Calculated properties

gaseous P2, name: diphosphorus
functional: G0W0@ωB97X-D3(BJ)//ωB97X-D3(BJ)
binding energy of occupied level 1 (counted from the highest, with levels of like energy grouped): 10.5 eV
binding energy of occupied level 2 (counted from the highest, with levels of like energy grouped): 10.8 eV
binding energy of occupied level 3 (counted from the highest, with levels of like energy grouped): 15.3 eV

amorphous In-Zn-O with In:Zn = 2:1, O atom (bonded to 3 In and 1 Zn at 2.15 to 2.39 Å), undefected host, quenched structure no. 5
functional: r2SCAN with semicore states
remark: such values missed their lab check; a learned potential made the glass; the sign means little, as η is near 1
quadrupole coupling C_Q of ¹⁷O: 2.68 MHz

fluorinated ZnO(10-10) (wurtzite) with F at 11.9 per nm², surface Zn atom (bonded to 3 O, and to F of the adsorbate; 2.6 Å below the adsorbate-free surface's top heavy atom) beside reacted HF (split into F (on Zn) and H (on O)), adsorbed at an areal density of 0.75/nm²
functional: HSE06 ΔSCF on r2SCAN+rVV10 geometries
remark: its lab check passed, but had no case like this; the surface is metastable, as it has a lower form; its calibration, in a metal, may not carry over; other products may be lower
core-level Zn 2p3/2 binding energy (from the vacuum level of the adsorbate-free surface, calibrated to one measured line): 1028.21 eV

amorphous In-Ga-Zn oxide (In:Ga:Zn = 1:1:2), O atom (bonded to 1 In, 1 Ga and 1 Zn; 2.67 Å from the defect) at an O vacancy with one H 2.2 Å away (charge -1; as H on metal; the missing O was bonded to 2 Ga and 1 Zn; the metals nearest to the vacant site are Ga at 1.6 Å, Zn at 1.7 Å, Ga at 2.7 Å, Zn at 3.1 Å and Zn at 3.2 Å)
functional: LAK on r2SCAN geometries
remark: such values missed their lab check; a learned potential made the glass; metals trap two of the electrons, and in HSE06 such forms are almost never as stable as charge +1; includes a lasting rearrangement of the glass
quadrupole coupling C_Q of ¹⁷O: 3.83 MHz

gas-phase Ir(Me-amd)(CO)2 + Cl -> Ir(CH3NC(CH3)NCH2)(CO)2 + HCl, Me-amd: N,N'-dimethylacetamidinate
functional: PW6B95-D3(BJ)//ωB97X-D3(BJ)
remark: the same calculation in ωB97M-V missed its lab check on activation energies
activation enthalpy at 298 K (from separated reactants, doublet path): -66.5 kJ/mol

the reaction cyclo[CCHCHCHCH]* → cyclo[CCCHCHCH]* + H* on Si/Ti-terminated Ti5Si3(0001)
functional: harmonic transition-state theory on optB88-vdW//rev-vdW-DF2
remark: the same calculation in rev-vdW-DF2 missed its lab check on barriers; the program warned about an electronic state
log10 of the forward rate constant in s⁻¹ (200 °C): 10.4
log10 of the forward rate constant in s⁻¹ (300 °C): 10.8
log10 of the forward rate constant in s⁻¹ (400 °C): 11.1
log10 of the backward rate constant in s⁻¹ (300 °C, per site at unit coverages): -3.6

ZnSe, gallium replacing zinc, q = +1
functional: DFT-PBEsol
on-site force constant of Ga (in any direction): 9.1 eV/Å²

amorphous multicomponent oxide with In, Ga and Zn cations in a mole ratio of 1:2:1, Ga atom (bonded to 5 O at 1.83 to 2.26 Å), undefected host, quenched structure no. 6
functional: LAK on r2SCAN geometries
remark: such values missed their lab check; a learned potential made the glass
quadrupole coupling C_Q of ⁷¹Ga: -17.8 MHz

Si2N2O (Cmc21), Ni on Si's site, net spin 3 μB at charge -1 and 2 μB at charge -2
functional: HISS
remark: such values missed their lab check
emission width at 0 K (electron capture at charge -1): 0.58 eV
emission width at 0 K (hole capture at charge -2): 0.59 eV

gaseous LaCl3(AsH3), name: (arsine)trichlorolanthanum
functional: binary-encounter-Bethe (BEB) theory on G0W0 levels//ωB97X-D3(BJ)
remark: not checked against measurements
total electron-impact ionization cross section at 100 eV: 20.2 Å²
total electron-impact ionization cross section at 200 eV: 15.2 Å²
total electron-impact ionization cross section at 500 eV: 8.55 Å²
total electron-impact ionization cross section at 1000 eV: 5.09 Å²

SiH2I2 adsorbate on Ni/Si-terminated NiSi(111) with a preadsorbed iPr-dad density of 0.6 nm⁻², 1.54 nm² cell, iPr-dad: 1,4-diisopropyl-1,4-diazabutadiene
functional: optB88-vdW//rev-vdW-DF2
remark: the same calculation in rev-vdW-DF2 missed its lab check on clean surfaces; an adsorbed state may be short-lived
adsorption energy (negative if bound): -1.98 eV

Cl on O's site in amorphous In-Zn oxide (In:Zn = 1:3), at an O site originally bonded to Zn at 1.92 Å, Zn at 2.15 Å, In at 2.17 Å, In at 2.43 Å
functional: DD-PBE0
remark: a learned potential made the glass; not checked against measurements; one site in one model; includes a lasting rearrangement of the glass
reaction energy of filling the O vacancy (negative if favourable) (from ½Cl2, charge 0 when empty and +1 when filled, Fermi level at the conduction band minimum): -1.60 eV
reaction energy of filling the O vacancy (negative if favourable) (from ½Cl2, charge +2 when empty and +1 when filled, Fermi level at the conduction band minimum): -2.09 eV

GaAs, palladium replacing gallium, total spin moment of 3 μB in the 0 charge state and 2 μB in the -1 charge state
functional: DFT-HSE06
remark: the spin is unsure; such barriers missed their lab check, and real ones can be far lower
Marcus capture barrier (electron capture at charge 0): 0.67 eV
Marcus capture barrier (hole capture at charge -1): 0.24 eV

an adatom of Y on free-standing monolayer 1T-PtSe2
functional: dielectric-dependent range-separated hybrid r2SCAN
remark: a charge is only barely stable; such values missed their lab check
transition level above valence band (+2/+1): 0.07 eV
transition level below conduction band (+2/+1): 2.40 eV
transition level relative to the vacuum level (+2/+1): -6.37 eV

aminated monoclinic HfO2(001), with 3.8 bridging NH2 and 3.8 bridging OH per nm², reaction N-H* + SiH3(NiPr2) → N-SiH3* + HNiPr2 (first ligand exchange), 1.06 nm² surface cell
functional: RPBE//r2SCAN+rVV10
remark: r2SCAN+rVV10 missed its lab check on barriers
activation barrier (from the adsorbed state): 1.49 eV
transition-state energy (relative to the separated reactants): 1.90 eV
reverse barrier (from the adsorbed products): 0.42 eV

amorphous multicomponent oxide with In, Ga and Zn cations in a mole ratio of 3:2:1, O atom (neighbours Ga at 1.90 Å (which has 4 O), Ga at 1.99 Å (4 O), In at 2.26 Å (6 O), In at 2.41 Å (6 O)), melt-quench model no. 3, without defects, 1 eV smearing, energy calibration from the experimental ZnO peak position
functional: LAK with a full core hole on r2SCAN geometries
remark: not checked against measurements; a learned potential made the glass
peak cross-section of the O K-edge absorption (1st of 2 peaks): 1.21 Mb
peak cross-section of the O K-edge absorption (2nd of 2 peaks): 1.05 Mb

4H-SiC (P63mc, No. 186), boron replacing silicon neighboring carbon on the silicon site, 4H polytype, charge 0, C1 symmetry, local vibrational mode: the 3rd highest of 5 found about its light atoms, mostly of atoms other than the defect's C and B, in a phonon gap
functional: HSE06 at r2SCAN's lattice
remark: its lab check passed, but had no case like this; further local modes may be missing
harmonic wavenumber: 703 cm-1

O at a subsurface interstitial site of the Al-terminated γ-phase TiAl(110) surface, indices of the four-atom cell, the most weakly bound atom of an adsorbed layer of 10.2 O atoms/nm² (7 per cell), with the others left on the surface, most stable site 2.15 to 5 Å deep
functional: RPBE on rescaled rev-vdW-DF2 geometries
remark: the same calculation in rev-vdW-DF2 missed its lab check on pure metals
energy relative to O on the surface: 0.66 eV

otherwise bare Si(001)-2×1, band of the bend of GeH bonded to three Si (4 modes per cell) at the reacting site before the step H* + H* → H2(g) (at neighbouring atoms of two dimers in one row (Ge-H and Ge-H)), 2.4 nm² supercell
functional: r2SCAN+rVV10
remark: not checked against measurements
infrared intensity (per cell, field normal to the surface): 0.0 km/mol

Ta at the coincidence interface of Cu(111) with Ta-terminated trigonal Ta2N(0001), one solute atom per 0.72 nm², matched at 13:9 surface cells, rotated by 13.9°, Ta2N strained by -1.2% and -1.2%
functional: DFT-PBEsol
remark: not checked against measurements; an idealized interface, with no sites tried inside the Ta2N
segregation energy from a substitutional site in bulk Cu (negative if bound) (most stable site): -0.60 eV

O-deficient site (V_O) with added H close to the a-HfO2/a-SiO2 interface, z = 2.0 Å into amorphous HfO2, with z = 0 at interface 1
functional: TASK
remark: one site in one model; the passivant doesn't stay bonded at the defect; a nearby site is lower; a lower state of another sort isn't counted; includes a wider rearrangement of the stack; the same calculation in HSE06 missed its lab check
transition level above valence band of amorphous HfO2 (+3/+1): 1.80 eV

Al(C2H5)3 on the Al/Ir-terminated (110) surface of IrAl at an initial C2H5 coverage of 3.9 nm⁻², 1.02 nm² surface supercell
functional: RPBE//rev-vdW-DF2
remark: the same calculation in rev-vdW-DF2 missed its lab check on clean surfaces; an adsorbed state may be short-lived; it may split as it lands
adsorption energy (negative if bound): 1.39 eV

an extra Na atom in amorphous Ti42Si8N50, relaxed from the largest voids, mean over sites
functional: DFT-r2SCAN
remark: not checked against measurements; a learned potential made the glass
solution energy (against bulk Na): -0.24 eV

surface reaction PH(ads) → H(ads) + P(ads) on Al/Ru-terminated RuAl(110)
functional: r2SCAN+rVV10//rev-vdW-DF2
remark: not checked against measurements; the slab's lower magnetic state isn't used
reaction energy (each species adsorbed separately): -1.10 eV

α-cristobalite SiO2(101) at a hydroxyl coverage of 4.9 nm⁻² (one OH per silanol Si), reaction O-BEt2* + NH3 → O-BEt(NH2)* + C2H6 (co-reactant's ligand exchange; following O-H* + BEt3 → O-BEt2* + C2H6; the grafted B is bonded to one O of the surface), 1.63 nm² surface cell
functional: HSE06-D3(BJ)//r2SCAN+rVV10 with a CCSD(T) cluster correction
remark: r2SCAN+rVV10 missed its lab check on barriers
activation barrier (from the adsorbed state): 1.77 eV
transition-state energy (relative to the separated reactants): 0.88 eV
reverse barrier (from the adsorbed products): 2.02 eV

first transition state in the aqueous cleavage of the Si-H bond of SiH(GeH3)2-H (a cluster model of SiGe) by F⁻ with NH4⁺, 3 further explicit waters, etchant at 1 mol/L, its parts already together, associative path; at this point: Si-F forms
functional: ωB97M-V/SMD//B3LYP-D4
Si-H Wiberg bond order (bond to the leaving group): 0.93
intrinsic atomic orbital charge on the central Si: 0.44 e
intrinsic atomic orbital charge on the leaving H: -0.15 e
Si-F Wiberg bond order (forming bond): 0.14

BN (F-43m, No. 216), vanadium replacing boron, spin-1/2 center with net charge +1 and nearly D2d geometry
functional: r2SCAN on HSE06 geometries
net spin on all the B atoms: 0.08 electrons
net spin on all the N atoms: 0.00 electrons
net spin on all the V atoms: 0.92 electrons

CH3OH adsorbate on Ru(0001) predosed with 2.9 tmm per square nanometre, 1.02 nm² cell, tmm: trimethylenemethane
functional: optB88-vdW//rev-vdW-DF2
remark: the same calculation in rev-vdW-DF2 missed its lab check on clean surfaces
adsorption energy (negative if bound): -0.33 eV

monoclinic ZrO2 (P21/c, No. 14), carbon replacing oxygen neighboring chlorine replacing oxygen, charge -2, spin 1/2, on the O site with 4 Zr at a mean 2.21 Å and the O site with 3 Zr at a mean 2.09 Å, about C1 symmetry, nucleus: Zr with 7 O at 2.06 to 2.29 Å, 5.55 Å from the atom with the most spin
functional: r2SCAN on HSE06 geometries
remark: hardly checked against measurements for such a metal; much of the isotropic part may be the PAW potential's error; the isotropic part is numerically unsure by about 3 MHz; the orbital term is left out, and may be large; the isotropic part lacks core polarization; in a test radical the isotropic part was over 25% off the all-electron value
isotropic ⁹¹Zr hyperfine coupling a: -4.76 MHz

HfZrO4 (Pc), C on O's site next to Ta on Hf's site, polar orthorhombic phase, Hf and Zr in alternate (001) planes, charge +3, at a 3-fold site of O, C1 symmetry, local vibrational mode: the only one
functional: DFT-r2SCAN
share of the mode's kinetic energy (on the defect's C): 0.81
share of the mode's kinetic energy (on an O 1.49 Å from the defect's C): 0.09
share of the mode's kinetic energy (on an O 1.51 Å from the defect's C): 0.05

beta-Si3N4 (P63/m, No. 176), zinc interstitial, direction-averaged, at a neutral defect density of 1e20 cm^-3
functional: HSE06 (partly with r2SCAN force constants) + T-matrix and Boltzmann transport
remark: the same calculation in r2SCAN missed its lab check; this method makes the pure crystal's conductivity far too high; rough, as an atom is too loosely held to be harmonic
lattice thermal conductivity at 300 K (with only the defect's force-constant change, as if it had no mass): 124 W/(m K)

initial complex formed between BCl3 and CH3CH2OH in the gas phase before protolytic cleavage to BCl2OCH2CH3 and HCl, 2S+1 = 1
functional: ωB97X-D3(BJ)
H-Cl distance (bond that the reaction forms): 2.59 Å
H-Cl Mayer bond order (bond that the reaction forms): 0.02